Calculated properties

| crystal | space group | system | functional | remark | result |
|---|---|---|---|---|---|
| the reaction Ir(cod)(Cp)* → Ir(cyclo[CCH2CH2CHCHCH2CH2CH])(Cp)* + H* on Ir(211) precovered with 7.7 CO per nm² | - | 1.82 nm² cell, cod: 1,5-cyclooctadiene | harmonic transition-state theory on RPBE//rev-vdW-DF2 | may be too fast, as any rise to the separated fragments isn't counted; the reactant is unbound in this method, so this means little | log10(k1/s⁻¹), forward step, T = 200 °C -1.6; log10(k1/s⁻¹), forward step, T = 300 °C 0.9; log10(k1/s⁻¹), forward step, T = 400 °C 2.7 |
| B4 zinc monoxide | - | hydrogen interstitial complexed with indium incorporated on the zinc sublattice, spin state with total moment 1 μB for defect charge +1 and 0 μB for defect charge 0, metastable form of the defect at charge +1 | DD-r2SCAN | one charge is never the lowest (negative U); the pair isn't bound at some charges; such barriers missed their lab check, and real ones can be far lower | classical electron capture barrier at charge +1 from the configuration coordinate diagram 0.05 eV; Marcus barrier height for electron trapping at the defect with charge +1 0.08 eV; classical barrier for hole capture at charge state 0 (configuration-coordinate diagram) 0.29 eV; Marcus hole-capture barrier, q = 0 0.09 eV |
| ordered In0.25Al0.75P | P-43m | tin incorporated on the phosphorus sublattice, alloy with an ordered atomic arrangement | r2SCAN with HSE06 band edges | the host's gap may be too narrow; this method missed its lab check | (0/+1) level relative to the valence band maximum 0.55 eV; donor ionization energy (0/+1) 1.85 eV; acceptor ionization energy (−1/0) 1.15 eV; (−1/0) level's depth below the conduction band minimum 1.25 eV |
| AlN, layered hexagonal, buckling suppressed by constraint, cation-site dopants Ca (16.7%) and Zr (16.7%) | - | epitaxially strained to the (0001) plane of the wurtzite phase at -2% biaxial strain, single Al32Ca8Zr8N48 SQS | r2SCAN+rVV10 | - | effective number of nearest neighbors of N 3.0; average bond distance of N to its bonded neighbors 1.867 Å |
| AlN(0001) with 0.75 ML OH and 0.25 ML H2O together capping every top Al atom | - | O atom (bonded to Mo; accepting 2 H bonds from O; one of 2 alike) of intact adsorbed MoO2Cl2, adsorption density 1.00 nm⁻² | PBEsol ΔSCF on r2SCAN+rVV10 geometries | its lab check passed, but had no case like this; the slab has an unscreened polarization field; the surface is metastable, as it has a lower form; the slab's own field lowers the top's lines by roughly 0.55 eV against the substrate's; less sure, as electrons probably drifted into a level that the hole pulls down | O 1s binding energy (referenced to the vacuum level of the adsorbate-free surface, calibrated to one measured line) 536.36 eV |
| amorphous In-Ga-Zn oxide (In:Ga:Zn = 3:2:1) | - | O atom (bonded to 3 In and 1 Zn; 1.65 Å from the defect) at interstitial H (charge +1; as a hydroxyl; nearest metals Ga at 2.4 Å, Zn at 2.4 Å, Zn at 2.6 Å, In at 2.6 Å and In at 2.7 Å) | r2SCAN | not checked against measurements; a learned potential made the glass; without the cell's charged background, about 0.2 eV higher per unit of positive charge; with the core hole its sign may differ | initial-state O 1s core-level binding energy shift relative to the O average in the defect-free film 0.06 eV; O 1s binding energy shift without final-state effects, relative to the same atom in the absence of the defect 0.18 eV |
| pre-reaction complex of the gas-phase ligand exchange TaH2Cl3 + AlH3 → TaH3Cl2 + AlH2Cl | - | spin multiplicity 1 | PW6B95-D3(BJ)//ωB97X-D3(BJ) | not checked against measurements | relative enthalpy ΔH at 298 K (isolated reactants taken as zero) -146.8 kJ/mol |
| a-In–Ga–Zn–O with cation ratio In:Ga:Zn = 1:3:6 | - | random O atom, defectless | r2SCAN with a full core hole | such values missed their lab check; a learned potential made the glass | mean E_onset at the O K edge (6 sites bonded to 1 In + 3 Zn, threshold 0.25 Mb, broadening 1 eV, calibrated to expt. ZnO peak) 531.95 eV; onset energy E_onset of the O K absorption edge at 0.25 Mb (average of the 3 sites with a first coordination shell of 4 Zn, 1 eV broadening, calibrated against the measured ZnO peak) 532.24 eV; 64-site mean of the normalised first moment M1/M0 of the O K-edge XAS (528–548 eV integration window, 1 eV broadening, calibrated against the measured ZnO peak) 538.59 eV; O K-edge absorption centroid (528–548 eV, 1 eV broadening, calibrated to the measured ZnO peak, minimum over 64 sites) 538.13 eV; O K-edge XANES centroid energy (max. of 64 sites, range 528–548 eV, broadening 1 eV, calibrated to the expt. ZnO peak) 539.15 eV; site-to-site variation (1σ) in the O K-edge XAS centroid energy across 64 sites 0.19 eV |
| β-gallium sesquioxide | - | rhodium incorporated on the gallium sublattice, charge +1, spin 1/2, on the Ga site with 6 O at a mean 2.00 Å, about Cs symmetry, nucleus: Ga with 4 O at 1.82 to 1.88 Å, 3.36 Å from the atom with the most spin, mean of 2 alike | PBEsol on HSE06 geometries | the sign means little, as η is near 1 | CQ(⁶⁹Ga) 21.3 MHz |
| a-InGaZnO4 (cooling rate 3 K/ps) | - | Ga atom (bonded to 4 O; 3.06 Å from the defect) at an O vacancy with one H 2.2 Å away (charge -1; as H on metal; the missing O was bonded to 2 Ga and 1 Zn; the metals nearest to the vacant site are Ga at 1.6 Å, Ga at 1.6 Å, Zn at 2.1 Å, Ga at 3.2 Å and Zn at 3.4 Å) | HSE06 on r2SCAN geometries | such values missed their lab check; a learned potential made the glass; metals trap two of the electrons, and in HSE06 such forms are almost never as stable as charge +1; the sign means little, as η is near 1 | nuclear quadrupole coupling constant C_Q of ⁷¹Ga -15.2 MHz |
| hydroxylated alpha-phase Al2O3 (0001) with 15.3 × 10¹⁴ bridging OH groups per cm² | - | Hf atom (in a molecule with no bond to the surface; bonded to 4 N) of intact adsorbed Hf(NEt2)4, adsorption density 0.73 nm⁻² | r2SCAN+rVV10 | - | minimum Hf–N bond length 2.03 Å; max. Hf-N bond distance 2.07 Å; vertical position with respect to the top non-H surface atom prior to adsorption 4.3 Å |
| m-hafnium(IV) oxide | - | tellurium incorporated on the oxygen sublattice, charge +1, spin 1/2, on the O site with 3 Hf at a mean 2.08 Å, about C1 symmetry, nucleus: Hf with 6 O at 2.02 to 2.26 Å and 1 Te at 2.93 Å, 2.93 Å from the atom with the most spin | DD-PBE0 on HSE06 geometries | this charge is never the stable one; the isotropic part lacks core polarization | isotropic hyperfine coupling constant of ¹⁷⁷Hf 13.0 MHz; dipolar ¹⁷⁷Hf hyperfine coupling constant T (A∥ = a_iso + 2T) 1.81 MHz |
| 4H-SiC(0001), with one H on each top Si atom | - | reaction Si-H* + AlMe3 → Si-AlMe2* + CH4 (ligand exchange on a hydrogen-ended surface), 0.98 nm² cell | transition-state theory on r2SCAN+rVV10 | not checked against measurements; on the hexagonally stacked one of this polytype's two terraces | log_10 r for barrier crossing from the gas phase (r in s⁻¹ per unoccupied site, p = 1 Torr, T = 100 °C) -17.1; log_10 r for barrier crossing from the gas phase (r in s⁻¹ per unoccupied site, p = 1 Torr, T = 200 °C) -13.6; log_10 r for barrier crossing from the gas phase (r in s⁻¹ per unoccupied site, p = 1 Torr, T = 300 °C) -11.3; log_10 r for barrier crossing from the gas phase (r in s⁻¹ per unoccupied site, p = 1 Torr, T = 400 °C) -9.6; log10(kf/s⁻¹) at 100 °C starting from the adsorbed pre-reaction complex -9.4; log10(kf/s⁻¹) at 200 °C starting from the adsorbed pre-reaction complex -5.0 |
| a bilayer of H-MoSTe (S-Mo-Te from the bottom) in AbA BcB stacking | - | sites lettered from the bottom, anions in capitals | HSE06 on r2SCAN+rVV10 geometries | not checked against measurements; rough, as the gap is nearly or fully closed | theoretical bandgap 0.1 eV |
| Co (cobalt metal) | Fm-3m | He bound to a monovacancy, ferromagnetic, vacancies at their equilibrium concentration, He at 1 bar, compounds excluded | r2SCAN on rescaled RPBE geometries | not checked against measurements; this functional tends to overestimate metals' moments | log10 of the equilibrium concentration of dissolved He in atoms per host atom at 100 °C -57.6; log10 of the equilibrium concentration of dissolved He in atoms per host atom at 400 °C -34.6; log10 of the equilibrium concentration of dissolved He in atoms per host atom at 800 °C -23.9 |
| fluorite calcium difluoride | - | calcium vacancy, N↑ − N↓ equivalent to 0 μB at q = 0 and 1 μB at q = -1 | r2SCAN | such energies were too low in their lab check | vertical optical emission energy, conduction band to defect, charge 0 before capture 3.44 eV; Franck-Condon photoionization energy for hole release from charge 0 4.59 eV |